We ran HSE06 on C on O's site in α-Al2O3 in R-3c (charge +3, spin 1/2, about C1 symmetry, nucleus: Al with 5 O at 1.85 to 1.97 Å and 1 C at 2.18 Å, 2.18 Å from the atom with the most spin) (remark: the isotropic part lacks core polarization) and found that its isotropic ²⁷Al hyperfine coupling a is 13.0 MHz and its axial ²⁷Al hyperfine coupling b (A∥ = a + 2b) is 6.03 MHz. We ran r2SCAN on the Σ5 (430)/(100)[001] asymmetric tilt grain boundary in fluorite CoSi2 (remark: not checked against measurements) and found that its grain boundary energy is 1.024 J/m² and its excess volume per area is 0.07 Å. When polar orthorhombic (Pca21) ZrO2 with Ti on 6.25% of the cation sites ((111) film at -1% biaxial strain, one quasi-random Zr30Ti2O64 cell, uniform polarization reversal with the polar and spacer layers swapping roles) is calculated with HSE06 on r2SCAN+rVV10 geometries (remark: not checked against measurements), the switching barrier is 34.2 meV per formula unit. When the point defect Cu_{Si} in N2OSi2 in Cmc21, no. 36 (charge -1, spin 1, about C1 symmetry, nucleus: N with 2 Si at 1.67 Å and 1 Cu at 1.87 Å, 1.87 Å from the atom with the most spin) is calculated with HSE06, the net p spin on the atom (in its PAW sphere) is 0.128 electrons. We ran scalar-relativistic PBE0 on a two-atom system of uncharged B and Fe in free space (lowest state found, E(AB) − E(A) − E(B)) (remark: not checked against measurements) and found that its interaction energy (0.35 Å apart) is 756.8 eV, its interaction energy (0.4 Å apart) is 539.6 eV, its interaction energy (0.45 Å apart) is 395.2 eV, its interaction energy (0.5 Å apart) is 292.2 eV, its interaction energy (0.6 Å apart) is 158.9 eV and its interaction energy (0.7 Å apart) is 86.80 eV. When CH3CH2CH2CH3 adsorbed on Ru(10-11) is calculated with rev-vdW-DF2, the zero-point energy change on adsorption is -0.03 eV, the net Bader charge on the adsorbate is 0.02 e, the work function change on adsorption (one adsorbate per 0.93 nm²) is -0.82 eV and the highest harmonic wavenumber of the adsorbate is 3014 cm-1. We ran LAK on r2SCAN geometries on an O atom (bonded to 4 In; 2.92 Å from the defect) at interstitial H (charge -1; as a hydroxyl; nearest metals In at 2.4 Å, Zn at 2.5 Å, In at 2.5 Å, In at 2.8 Å and In at 2.9 Å) in amorphous 4:1:1 indium-gallium-zinc oxide (remark: such values missed their lab check; a learned potential made the glass; metals trap two of the electrons, and in HSE06 such forms are almost never as stable as charge +1; includes a lasting rearrangement of the glass) and found that its quadrupole coupling C_Q of ¹⁷O is -2.24 MHz. When the reaction RuO4 → RuO3* + O* at a full inhibitor layer of butylamine (bound by BuNH2 → C4H10N* + ½ H2; 5.6 per nm²) on bare TiN(100) (1.78 nm² cell, gas at 10 Pa) is calculated with transition-state theory on optB88-vdW//r2SCAN+rVV10 (remark: not checked against measurements; an unconfirmed saddle; other bonds change too; the inhibitors move aside, over an unknown barrier; with estimated vibrations), the log10 of the net rate per site in s⁻¹, ignoring competing reactions (150 °C) is 4.3, the log10 of the net rate per site in s⁻¹, ignoring competing reactions (250 °C) is 4.3 and the log10 of the net rate per site in s⁻¹, ignoring competing reactions (350 °C) is 4.2. We ran ωB97M-V//ωB97X-D3(BJ) on gaseous GeF3(OH2) (name: aquatrifluorogermanium) (remark: not checked against measurements) and found that its adiabatic ionization energy is 7.76 eV. We ran HSE06 ΔSCF on r2SCAN+rVV10 geometries on a surface Zr atom (bonded to 5 O, and to 2 F of the adsorbate; 0.7 Å below the adsorbate-free surface's top heavy atom; one of 2 alike) beside reacted F2 (split into 2 × F (on Zr)) on ZrO2(-111) (monoclinic, clean surface) (adsorbate coverage of 0.75 per nm²) (remark: its lab check passed, but had no case like this; its calibration, in a metal, may not carry over; other products may be lower; less sure for a transition metal in a compound) and found that its core-level Zr 3d5/2 binding energy (from the vacuum level of the adsorbate-free surface, calibrated to one measured line) is 187.35 eV. We ran optB86b-vdW on r2SCAN geometries on vacancy-assisted Ru migration in AlCV2 in P63/mmc, no. 194 (Al-site substitutional–vacancy pair, vacancy also on the Al site) (remark: not checked against measurements; activation energies built on it missed their lab check) and found that its migration barrier (within the (001) plane) is 1.03 eV and its top of the highest hop in which the guest moves (above the lowest guest-vacancy pair) is 1.03 eV. We ran transition-state theory on ωB97M(2)//PBE0-D3(BJ) on the gas-phase reaction AlEt3 + H2O → AlEt2(OH) + C2H6 (remark: not checked against measurements; the reactants first form a complex; the barrier from the reactants' complex may be much higher) and found that its log10 of the rate per molecule in s⁻¹ under 100 Pa of the co-reactant (200 °C) is 3.2, its log10 of the rate per molecule in s⁻¹ under 100 Pa of the co-reactant (300 °C) is 3.0 and its log10 of the rate per molecule in s⁻¹ under 100 Pa of the co-reactant (400 °C) is 3.0. We ran RPBE on manganese segregated at the Mo(110)∥Si-terminated 3C-SiC(111) coincidence interface (Γ = 1/0.84 atoms/nm², 6:5 interface supercell, twisted by 19.5°, SiC lattice strained 2.3% and 0.2%) (remark: not checked against measurements; an idealized interface, with no sites tried inside the SiC) and found that its segregation energy from a substitutional site in bulk Mo (negative if bound) (most stable site) is -0.31 eV. We ran HISS + transition-state theory with a kT/h prefactor on an O vacancy in the near-interface region of amorphous HfO2 on a single WS2 layer (2.1 Å into the amorphous HfO2 from interface 1, total charge +1, reaction: H in the O vacancy → the vacancy + H on a nearby anion) (remark: one path at one site in one model; not checked against measurements) and found that its log10 of the zero-point-corrected forward rate per second (at 125 °C) is -21.1 and its log10 of the zero-point-corrected forward rate per second (at 400 °C) is -7.0. We ran HSE06 + Boltzmann transport with a constant mean free path on Ir2Si2Y in I4/mmm, no. 139 (structure optimized with r2SCAN) (remark: not checked against measurements) and found that its transverse orbital magnetoresistance Δρ/ρ (averaged over three axes, with field times mean free path at 100 T nm) is 0.28 %, its transverse orbital magnetoresistance Δρ/ρ (averaged over three axes, with field times mean free path at 1000 T nm) is 13 %, its longitudinal orbital magnetoresistance Δρ/ρ (averaged over three axes, with field times mean free path at 100 T nm) is 0.16 % and its longitudinal orbital magnetoresistance Δρ/ρ (averaged over three axes, with field times mean free path at 1000 T nm) is 10 %. We ran optB88-vdW//rev-vdW-DF2 on the reaction C2H5* + O* → CH3CH* + OH* on Ir(111) (remark: not checked against measurements) and found that its reaction energy (each species adsorbed separately) is 0.18 eV.